{"compound": "AlN (aluminum nitride)", "system": "interstitial hydrogen adjacent to aluminum-site beryllium, lowest-energy structure taken separately for each charge", "method": "HSE", "remark": "the pair may not be bound; not checked against measurements", "lowest principal value of the elastic dipole tensor for q = -2, EF = E_VBM (positive = expansive) [eV]": -8.0, "elastic dipole P_mid (intermediate eigenvalue, positive for outward expansion of the crystal), charge -2, EF = VBM [eV]": 6.2, "highest elastic dipole principal value for the defect with charge -2, Fermi level at the top of the valence band (expansion positive) [eV]": 6.6}
{"compound": "ZnTe (zinc telluride)", "system": "zinc vacancy defect adjacent to tellurium-site phosphorus, lowest-energy structure taken separately for each charge", "method": "HSE", "remark": "the pair may not be bound; not checked against measurements", "lowest principal value of the elastic dipole tensor for q = -3, EF = E_VBM (positive = expansive) [eV]": -9.2, "elastic dipole P_mid (intermediate eigenvalue, positive for outward expansion of the crystal), charge -3, EF = VBM [eV]": -9.2, "highest elastic dipole principal value for the defect with charge -3, Fermi level at the top of the valence band (expansion positive) [eV]": -8.0}